Calculated properties

TiN(100) (bare) versus OH-terminated a-SiO2 at 4.1 per nm², initial uptake of tricarbonyl(trimethylenemethane)ruthenium after the inhibitor aniline (100 Pa; a full layer wherever it stays), precursor at 10 Pa; transition-state theory on rev-vdW-DF2//r²SCAN+rVV10 (no better than guessing on published processes) (remark: this method missed its lab check on sticking probabilities; first steps on ideal surfaces, not a film's selectivity; one patch of a glass that a learned potential made; the limits are for a further step that takes 1 s or no time; the reference surface relaxed to a lower form; the slab has a lower form; this approach missed its lab check on selectivity; uptake on TiN(100) is rough); lower limit of log10 of the uptake rate on TiN(100) over that on SiO2 at 250 °C -43.4; lower limit of log10 of the uptake rate on TiN(100) over that on SiO2 at 350 °C -36.6; log10(r_TiN(100)/r_SiO2) upper bound (250 °C) -41.1; log10(r_TiN(100)/r_SiO2) upper bound (350 °C) -32.6